Formula  Space group  System  Method  Result
Ga4C3  C2/m, No. 12  -  HSE06 hybrid DFT  calculated energy band gap 1.1 eV
GdOCl  P4/nmm  S substituting for Cl, 1 in 8  r2SCAN meta-GGA  substitution energy E_sub 3.0 eV
Cd3Zn3S2Se4  Pm  -  HSE06 hybrid DFT  calculated largest gap near E_F 1.771 eV; calculated HOMO-LUMO energy gap ΔE_HL 1.771 eV
MnHfF6  Fm-3m, No. 225  -  DFT (PBEsol)  highest spin magnetic moment among all atomic sites 4.370 μ_B
HfPd5Zn  P4/mmm, No. 123  neutral missing Hf atom (V_Hf), 28-atom cell, from the pure elements  r2SCAN meta-GGA  energy of formation 5.5 eV
Au3GeSb  P-1  (100) surface, 8.5 Å film  DFT (PBEsol)  mean nearest-neighbour (NN) spacing 2.658 angstrom; slab thickness between the outermost nuclei 6.813 angstrom; min. internuclear distance 2.558 angstrom
Ba2TiRuO6  Cmmm, No. 65  -  r2SCAN+D3(BJ)  average DOS within approximately ±0.4 eV of the Fermi level 0.180 states/eV per atom; spin polarisation near the Fermi level -78.83 %; highest spin magnetic moment among all atomic sites 1.228 μ_B
Cu2CrS4  -  neutral Cu-on-S antisite defect (Cu_S) in a sheet, 28-atom cell  r2SCAN meta-GGA  calculated largest gap near E_F 0.261 eV; calculated HOMO-LUMO energy gap ΔE_HL 0.000 eV